## Ge-Si scission by HF with HOAc (aqueous, SiGe modeled as the cluster Ge(SiH3)(OH)2-SiH3), explicit solvation by 3 extra waters, 1 molar etchant in preassociated form, associative channel
PBE0-D3(BJ)/SMD//B3LYP-D4 results
remark: this method missed its lab check
reactant-complex free energy at 25 °C, referenced to the free reactants: 10.1 kJ/mol

## reaction of Si(SiH3)2(OH)-H with H3O⁺ in water that cleaves the Si-H bond by acid hydrolysis (cluster model of silicon), direct reaction in 1 M etchant without forming an adduct, 3 extra explicit solvent waters
LC-ωPBE-D3(BJ)/SMD//B3LYP-D4 results
remark: this method missed its lab check; probably too high, as the hydronium must stay beside the bond
reactant-complex free energy at 25 °C, referenced to the free reactants: 29.5 kJ/mol
Gibbs free energy of activation for Si–O bond formation, Si–H bond cleavage and 2 H transfers at 25 °C relative to the separated reactants: 117.6 kJ/mol
relative Gibbs energy of the post-reaction complex (25 °C, separated reactants as zero): -32.7 kJ/mol

## aqueous Si-N acid hydrolysis of SiF3-NHSiH3 (SiN cluster model) with H3O⁺, no further explicit solvent waters, etchant at 1 M, associative pathway
DLPNO-CCSD(T)/CBS//B3LYP-D4 plus ωB97M-V/SMD solvation results
remark: this method missed its lab check; with so few waters the separated reactants lie too high, so the etchant seems too reactive
reactant-complex free energy at 25 °C, referenced to the free reactants: 20.7 kJ/mol
ΔG of TS1 for Si-O bond formation at 25 °C with respect to the separate reactants: 25.6 kJ/mol
relative Gibbs energy of the intermediate adduct (25 °C, separated reactants taken as zero): -12.4 kJ/mol
Gibbs free energy ΔG at 25 °C of the second transition state, in which the Si–N bond breaks and H is transferred, referenced to infinitely separated reactants: 79.1 kJ/mol
relative Gibbs energy of the post-reaction complex (25 °C, separated reactants as zero): -79.6 kJ/mol

## cleavage of the Si–Cl bond in the Si(SiH3)3–Cl cluster model of halogen-etched silicon by OH⁻ in aqueous solution, direct reaction in 1 M etchant without forming an adduct, 2 extra explicit solvent waters
r2SCAN-D4/SMD//B3LYP-D4 results
remark: this method missed its lab check
reactant-complex free energy at 25 °C, referenced to the free reactants: 30.6 kJ/mol
relative Gibbs energy of the post-reaction complex (25 °C, separated reactants as zero): -84.2 kJ/mol

## H3PO4-mediated Ga–P bond scission in the GaP model cluster Ga(OH)2(H2O)-PH2 in water, 2 added explicit waters, c(etchant) = 1 mol/L, via initial addition of the new group to the metal
ωB97M-V/SMD//B3LYP-D4 results
remark: this method missed its lab check; includes the metal's uptake of water; the metal may hold too few waters
reactant-complex free energy at 25 °C, referenced to the free reactants: -23.8 kJ/mol
ΔG of TS1 for Ga-O bond formation at 25 °C with respect to the separate reactants: 4.5 kJ/mol
Gibbs free energy of the first intermediate (bond intact, new non-water ligand on the metal) relative to the separated reactants at 25 °C: -43.9 kJ/mol
G_rel of the 2nd TS (2 H transfers, T = 25 °C, zero at isolated reactants): 22.8 kJ/mol
Gibbs energy of the 2nd intermediate with respect to the infinitely separated reactants at 25 °C (bond retained, new group other than water coordinated to the metal): -20.4 kJ/mol
relative Gibbs energy of the post-reaction complex (25 °C, separated reactants as zero): -29.7 kJ/mol

## aqueous Si–O bond cleavage by H2O, assisted by NH3, in the low-k organosilicate model cluster Si(CH3)(OH)2-OSi(OH)3, 3 additional explicit H₂O, etchant at 1 mol L⁻¹, associative reaction path
r2SCAN-D4/SMD//B3LYP-D4 results
remark: this method missed its lab check
reactant-complex free energy at 25 °C, referenced to the free reactants: -7.1 kJ/mol
ΔG of TS1 for Si-O bond formation at 25 °C with respect to the separate reactants: 52.9 kJ/mol
relative Gibbs energy of the intermediate adduct (25 °C, separated reactants taken as zero): 48.8 kJ/mol
Gibbs free energy of TS2 (Si–O bond cleavage) relative to the separated reactants at 25 °C: 64.4 kJ/mol
relative Gibbs energy of the post-reaction complex (25 °C, separated reactants as zero): 9.4 kJ/mol

## H3PO4-mediated Ge–O bond scission in the GeO2 model cluster Ge(OH)3-OGe(OH)3 in water, 4 additional explicit H₂O, etchant at 1 mol L⁻¹, associative reaction path
PBE0-D3(BJ)/SMD//B3LYP-D4 results
remark: this method missed its lab check
reactant-complex free energy at 25 °C, referenced to the free reactants: -1.6 kJ/mol
ΔG of TS1 for Ge-O bond formation at 25 °C with respect to the separate reactants: 28.1 kJ/mol
G(first intermediate, adduct) − G(separated reactants) at 25 °C: 16.4 kJ/mol
Gibbs energy ΔG of transition state 2 (transfer of hydrogen) relative to the infinitely separated reactants at 25 °C: 23.0 kJ/mol
relative Gibbs energy of the adduct INT2 (25 °C, separated reactants as zero): 22.3 kJ/mol
ΔG(TS3, Ge–O cleavage) vs. separated reactants at 25 °C: 26.2 kJ/mol

## HF2⁻/NH4⁺-driven aqueous cleavage of the Si-O bond in the SiO_xN_y model cluster Si(NH2)(OH)2-OSiH3, explicit solvation by 3 extra waters, 1 molar etchant in preassociated form, associative channel
ωB97M-V/C-PCM//B3LYP-D4 results
remark: this method missed its lab check
reactant-complex free energy at 25 °C, referenced to the free reactants: 9.7 kJ/mol
ΔG of TS1 for Si-F bond formation at 25 °C with respect to the separate reactants: 28.5 kJ/mol
G(first intermediate, adduct) − G(separated reactants) at 25 °C: -26.8 kJ/mol
Gibbs free energy of TS2 (Si–F bond formation) relative to the separated reactants at 25 °C: 19.2 kJ/mol
relative Gibbs energy of the adduct INT2 (25 °C, separated reactants as zero): -23.9 kJ/mol
ΔG(TS3, Si–O cleavage) vs. separated reactants at 25 °C: 34.5 kJ/mol